First-principles data

ωB97M-V//r²SCAN+rVV10 run on α-cristobalite SiO₂(101) surface with a single-silanol density of 4.9 nm⁻², reaction O-H* + Si(nPr)(OMe)3 → O-Si(OMe)3* + C3H8 (first ligand exchange), slab model with a 1.63 nm² lateral cell (remark: r2SCAN+rVV10 missed its lab check on barriers; a higher saddle may lie on the way) finished: forward reaction barrier from the adsorbed state = 2.23 eV, ETS relative to separated reactants = 1.07 eV, reverse reaction barrier relative to the adsorbed product state = 3.17 eV
r²SCAN+rVV10 run on Si(001)-2x1:H, reaction Ge2H6(g) + H* → GeH3* + GeH4(g) (exchange with a surface group; the molecule's Ge atom gives one of its own H atoms to the leaving group, and takes the surface's) at a surface Si atom, slab model with a 2.36 nm² lateral cell (remark: not checked against measurements; a lower path may exist) finished: forward reaction barrier from the adsorbed state = 1.78 eV, ETS relative to separated reactants = 1.44 eV, reverse reaction barrier relative to the adsorbed product state = 1.73 eV, overall barrier height, largest energy difference between any state and a later, higher one, counting desorption = 1.78 eV